First-principles data

When InZnGaAl2 in I4mm is calculated with r²SCAN, the resistivity from phonons at 300 K (in the basal plane) is 11.36 μΩ cm, the resistivity from phonons at 300 K (along c) is 20.53 μΩ cm, the electron-phonon coupling constant λ is 0.648 and the electrons' mean free path at 300 K is 8.864 nm.

We ran GGA-PBEsol on Zr2AlC in R-3m (on the lattice of Zr2GaC) and found that its resistivity from phonons at 300 K (in the basal plane) is 16.55 μΩ cm, its resistivity from phonons at 300 K (along c) is 65.03 μΩ cm, its electron-phonon coupling constant λ is 0.338 and its electrons' mean free path at 300 K is 8.544 nm.

When V5RhGa2 in P-4m2 is calculated with r²SCAN (remark: doubtful), the resistivity from phonons at 300 K (in the basal plane) is 82.06 μΩ cm, the resistivity from phonons at 300 K (along c) is 166.7 μΩ cm, the electron-phonon coupling constant λ is 0.281 and the electrons' mean free path at 300 K is 3.681 nm.

When Mg3Ir2RhGa3 in P-62m is calculated with r²SCAN, the resistivity from phonons at 300 K (in the basal plane) is 10.57 μΩ cm, the resistivity from phonons at 300 K (along c) is 33.38 μΩ cm, the electron-phonon coupling constant λ is 0.375 and the electrons' mean free path at 300 K is 9.617 nm.

We ran r²SCAN on Zr2TaIr in P4_2/mmc (on the lattice of Ti2TaIr) and found that its resistivity from phonons at 300 K (in the basal plane) is 32.56 μΩ cm, its resistivity from phonons at 300 K (along c) is 36.52 μΩ cm, its electron-phonon coupling constant λ is 0.613 and its electrons' mean free path at 300 K is 3.356 nm.

We ran GGA-PBEsol on Nb7W in I4/mmm and found that its resistivity from phonons at 300 K (in the basal plane) is 14.65 μΩ cm, its resistivity from phonons at 300 K (along c) is 18.50 μΩ cm, its electron-phonon coupling constant λ is 0.964 and its electrons' mean free path at 300 K is 3.562 nm.

When Hf2O in P-3m1 is calculated with GGA-PBEsol, the resistivity from phonons at 300 K (in the basal plane) is 31.48 μΩ cm, the resistivity from phonons at 300 K (along c) is 11.56 μΩ cm, the electron-phonon coupling constant λ is 0.330 and the electrons' mean free path at 300 K is 8.501 nm.

When TaW2ReP4 in P-6m2 is calculated with r²SCAN, the resistivity from phonons at 300 K (in the basal plane) is 30.29 μΩ cm, the electron-phonon coupling constant λ is 0.504 and the electrons' mean free path at 300 K is 4.958 nm.

We ran r²SCAN on HfIr2In in I4/mmm and found that its resistivity from phonons at 300 K (in the basal plane) is 32.27 μΩ cm, its resistivity from phonons at 300 K (along c) is 3.074 μΩ cm, its electron-phonon coupling constant λ is 0.177 and its electrons' mean free path at 300 K is 23.14 nm.

We ran r²SCAN on IrAl in P3m1 and found that its resistivity from phonons at 300 K (in the basal plane) is 16.53 μΩ cm, its resistivity from phonons at 300 K (along c) is 37.93 μΩ cm, its electron-phonon coupling constant λ is 0.512 and its electrons' mean free path at 300 K is 5.158 nm.

When HfGaAl2 in I4/mmm is calculated with r²SCAN, the resistivity from phonons at 300 K (in the basal plane) is 9.385 μΩ cm, the resistivity from phonons at 300 K (along c) is 11.04 μΩ cm, the electron-phonon coupling constant λ is 0.236 and the electrons' mean free path at 300 K is 16.03 nm.

We ran r²SCAN on MgNi2P2 in I4/mmm and found that its resistivity from phonons at 300 K (in the basal plane) is 21.03 μΩ cm, its resistivity from phonons at 300 K (along c) is 11.33 μΩ cm, its electron-phonon coupling constant λ is 0.360 and its electrons' mean free path at 300 K is 7.489 nm.

We ran GGA-PBEsol on Ti3B2 in P4/mbm and found that its resistivity from phonons at 300 K (in the basal plane) is 41.40 μΩ cm, its resistivity from phonons at 300 K (along c) is 47.08 μΩ cm, its electron-phonon coupling constant λ is 0.696 and its electrons' mean free path at 300 K is 2.168 nm.

We ran r²SCAN on YLaRu2Sn2 in P4mm (on the lattice of CaLaRu2Sn2) and found that its resistivity from phonons at 300 K (in the basal plane) is 54.13 μΩ cm, its resistivity from phonons at 300 K (along c) is 76.58 μΩ cm, its electron-phonon coupling constant λ is 0.364 and its electrons' mean free path at 300 K is 4.116 nm.

When BaNiGa2 in R-3m is calculated with r²SCAN, the resistivity from phonons at 300 K (in the basal plane) is 29.59 μΩ cm, the resistivity from phonons at 300 K (along c) is 123.8 μΩ cm, the electron-phonon coupling constant λ is 0.924 and the electrons' mean free path at 300 K is 3.846 nm.

We ran r²SCAN on YCdSi in P-62m (on the lattice of YAgSi) and found that its resistivity from phonons at 300 K (in the basal plane) is 90.15 μΩ cm, its resistivity from phonons at 300 K (along c) is 80.52 μΩ cm, its electron-phonon coupling constant λ is 0.807 and its electrons' mean free path at 300 K is 2.424 nm.